low-cristobalite SiO2(101) (single-silanol coverage: 4.9 nm⁻²), band of the antisymmetric C-H stretch of CH3 bonded to O (4 modes per cell) at the reacting site after the step O-Hf(OMe)3* → O-HfH(OMe)2* + H2C=O (earlier: Hf(OMe)4 monomer binds at O-H and loses OMe as MeOH), computational cell 1.6 nm² in area; rev-vdW-DF2 (remark: such values missed their lab check in r2SCAN+rVV10; the product may have lower forms); intensity-weighted band center in the harmonic approximation 2989 1/cm